Computed values

Task: estimate the r2SCAN+U result for monoclinic NaTaVO₅ (sodium tantalum vanadium oxide) (space group No. 15).
Answer: Bader partial charge averaged over Na sites 0.91 e, Bader partial charge averaged over Ta sites 3.07 e, Bader partial charge averaged over V sites 2.15 e and Bader partial charge averaged over O sites -1.23 e

Q: What does r²SCAN give for tetragonal GeScTe (space group No. 129)?
A: The Bader partial charge averaged over Sc sites is 1.58 e, the Bader partial charge averaged over Ge sites is -0.58 e and the Bader partial charge averaged over Te sites is -1.00 e.

Task: estimate the r2SCAN+U result for double perovskite CrMn₂O₆Sb.
Answer: Bader partial charge averaged over Mn sites 1.54 e, Bader partial charge averaged over Cr sites 1.91 e, Bader partial charge averaged over Sb sites 3.06 e and Bader partial charge averaged over O sites -1.34 e

Task: estimate the r2SCAN+rVV10 result for MoO2(HPO4)·H2O (space group P21/m).
Answer: Bader partial charge averaged over Mo sites 2.87 e, Bader partial charge averaged over H sites 0.66 e, Bader partial charge averaged over P sites 3.91 e and Bader partial charge averaged over O sites -1.25 e

Q: What does r2SCAN+rVV10 give for monoclinic C₁₄H₉N₃O₃ (space group No. 4)?
A: The Bader partial charge averaged over C sites is 0.25 e, the Bader partial charge averaged over H sites is 0.10 e, the Bader partial charge averaged over O sites is -0.73 e and the Bader partial charge averaged over N sites is -0.73 e.

Q: What does r²SCAN give for trigonal Cs₃AcTa₂O₈ (cesium actinium tantalum oxide) (space group No. 164)?
A: The Bader partial charge averaged over Cs sites is 0.86 e, the Bader partial charge averaged over Ac sites is 2.36 e, the Bader partial charge averaged over Ta sites is 2.75 e and the Bader partial charge averaged over O sites is -1.31 e.

Q: What does r²SCAN give for orthorhombic Au₂O₃ (gold oxide) (space group No. 43)?
A: The Bader partial charge averaged over Au sites is 1.24 e and the Bader partial charge averaged over O sites is -0.82 e.

Q: What does r²SCAN give for cubic intermetallic HfTaZn₄ (space group No. 216)?
A: The Bader partial charge averaged over Hf sites is 1.30 e, the Bader partial charge averaged over Ta sites is 0.38 e and the Bader partial charge averaged over Zn sites is -0.42 e.

Q: What does r²SCAN give for orthorhombic MgRhGe₂ (magnesium rhodium germanide) (space group No. 63)?
A: The Bader partial charge averaged over Mg sites is 1.60 e, the Bader partial charge averaged over Rh sites is -1.26 e and the Bader partial charge averaged over Ge sites is -0.17 e.

Task: estimate the r²SCAN result for orthorhombic Sr₂YMnS₅ (strontium yttrium manganese sulfide) (space group No. 36).
Answer: Bader partial charge averaged over Sr sites 1.56 e, Bader partial charge averaged over Y sites 2.01 e, Bader partial charge averaged over Mn sites 1.21 e and Bader partial charge averaged over S sites -1.27 e

Task: estimate the r2SCAN+rVV10 result for triclinic C₁₁H₁₁NO₄ (space group No. 2).
Answer: Bader partial charge averaged over C sites 0.30 e, Bader partial charge averaged over H sites 0.28 e, Bader partial charge averaged over O sites -1.26 e and Bader partial charge averaged over N sites -1.37 e

Q: What does r²SCAN give for hexagonal Zr₆PdSb₂ (zirconium palladium antimonide) (space group No. 189)?
A: The Bader partial charge averaged over Zr sites is 1.01 e, the Bader partial charge averaged over Pd sites is -2.34 e and the Bader partial charge averaged over Sb sites is -1.86 e.